Computed values

HSE run on Mn2GeO4 (space group Pnma) finished: HSE06 mean altermagnetic band splitting = 0.021 eV
r²SCAN run on monoclinic Hf2NiN3 (space group C2/m) finished: enthalpy of formation = -1.38 eV per atom
r2SCAN+U run on cubic CrAu2PtO6 (space group Pn-3) finished: cell volume per atom = 10.9 Å³ per atom
r²SCAN run on monoclinic Zr3CoS6 (space group Pc) finished: enthalpy of formation = -1.58 eV per atom
r²SCAN run on tetragonal niobium sesquioxide (space group P4/m), along: 0 0 1 finished: ideal strength under tension parallel to c = 56.5 GPa, tensile strain at maximum stress = 20 %
r2SCAN with spin-orbit coupling run on tetragonal MoFrO3F (space group P4bm) finished: VBM spin splitting (r2SCAN) = 0.000 meV, linear spin-splitting coefficient at the valence band maximum (r2SCAN) = 0.01 eV Å, relative weight of the Rashba component in the r2SCAN valence-band-edge spin texture = 0.00 %, conduction-band-edge spin splitting calculated with r²SCAN = 0.000 meV, r2SCAN k-linear spin-splitting coefficient at the CBM = 0.00 eV Å
r2SCAN+U run on monoclinic FeCdBiSrO6 (space group P2_1) finished: cell volume per atom = 12.7 Å³ per atom
r²SCAN run on tetragonal Ni4Mn3Mg (space group P4/mmm) finished: bulk modulus B0 = 135 GPa
r2SCAN+rVV10 run on orthorhombic tellurium tetrafluoride (space group C222_1), non-spin-polarized finished: calculated band gap = 5.03 eV
r2SCAN+rVV10 run on triclinic MoGa2Se6 (space group P1) finished: maximum on-site magnetic moment = 0.13 μ_B, saturation magnetization = 0.00 T, abs(P(EF)) = 68 %, ferromagnetic stabilization energy relative to the lowest competing magnetic order = 20 meV per magnetic atom
r2SCAN+DMFT at 600 K with a fixed double counting, paramagnetic run on tetragonal SnCo8Fe7 (space group I4/mmm) finished: calculated paramagnetic-phase band gap from dynamical mean-field theory = 0.0 eV, maximum DMFT instantaneous local moment √⟨m_z²⟩ = 2.71 μ_B, max. long-lived local moment mz (DMFT, PM phase) = 2.50 μ_B
r2SCAN+rVV10 run on triclinic IrO3F (space group P-1) finished: maximum on-site magnetic moment = 0.55 μ_B, saturation magnetization = 0.00 T, abs(P(EF)) = 0.00 %, ferromagnetic stabilization energy relative to the lowest competing magnetic order = -5 meV per magnetic atom
LDA against the same mixture relaxed again run on Ag4PtSe3 (space group P21/c), compare: mixture finished: LDA energy relative to the mixture of competing phases = 81 meV/atom
r2SCAN+rVV10 run on trigonal Mo2Se5 (space group P3) finished: magnetization M = 0.00 μ_B/atom
r2SCAN+rVV10 run on monoclinic In2GeSe5 (space group Pc) finished: magnetization M = 0.00 μ_B/atom
r2SCAN+rVV10 run on tetragonal AlGaZnSe4(110) surface (space group I-4) (remark: may be polar) finished: specific surface energy = 0.77 J m⁻²
r2SCAN+U run on monoclinic vanadium(II) phosphate (space group C2/m) finished: density ρ = 4.25 g/cm3, energy relative to competing phases = 21 meV/atom
r2SCAN+rVV10 run on rhombohedral Ag3K3As2 (space group R-3m) finished: density ρ = 4.58 g/cm3, energy relative to competing phases = -32 meV/atom, cohesion energy = 2.72 eV per atom
r2SCAN+U run on K2LiTi5O12 (space group P1) finished: enthalpy of formation = -2.94 eV per atom
HSE run on LuCuO3 (space group Pnma) finished: magnetization M = 0.00 μ_B/atom
r²SCAN run on RuAl2Si (space group P4/nmm) finished: cell volume per atom = 13.9 Å³ per atom
r²SCAN run on L21 InAu2Sc(211) surface finished: WF = 4.05 eV
r²SCAN run on tetragonal Cu4PdCo3 (space group P4/mmm) (remark: the magnetic order is undecided) finished: magnetization M = 0.70 μ_B/atom
r²SCAN run on orthorhombic NbZrSi(103) surface (space group Pnma) finished: WF = 4.00 eV
r²SCAN run on Zr4V3CrAs4 (space group P21/m), (110) surface finished: WF = 3.71 eV
r2SCAN+rVV10 run on TiRhAs (space group Pnma) finished: bulk modulus B0 = 200 GPa
r2SCAN+U run on monoclinic MoZrPb2O6 (space group C2) finished: shear elastic modulus = 63 GPa, Young's modulus = 162 GPa
r²SCAN run on orthorhombic ReLuN3(110) surface (space group Pnma) finished: WF = 5.19 eV
r²SCAN run on trigonal Cu2MgCaAs2 (space group P-3m1) finished: cell volume per atom = 18.0 Å³ per atom
r2SCAN+rVV10 run on orthorhombic CrRb2Se2 (space group Immm) finished: cell volume per atom = 30.0 Å³ per atom
HSE06 with spin-orbit coupling run on monoclinic CuGe2As3 (space group Cc) finished: calculated band gap = 0.00 eV
r2SCAN+U run on orthorhombic cobalt fluoride (space group Pbcn) finished: density ρ = 4.65 g/cm3 [experiment: CoF2 (P42/mnm): density = 4.46 g/cm³ (298 K)]